Computed values

Formula, Case, Functional, Remark, Distance from the attacked Se to the leaving Se [Å], Distance from the attacked Se to the molecule's Cl [Å], Distance from the molecule's Cl to the transferred H [Å], Distance from the leaving Se to the transferred H [Å]
amorphous GeSe2, "reaction Se-Se + HCl → Se-Cl + H-Se of one molecule with one Se-Se bond, at one 2.35 Å bond picked as typical, with the attacked Se bonded to 1 Se and 1 Ge, and the leaving Se to 1 Se and 1 Ge at an angle of 96° to the bond, in the product", r2SCAN+rVV10, a learned potential made the glass; the attacked bond doesn't fully break, 2.78, 2.34, 5.57, 1.49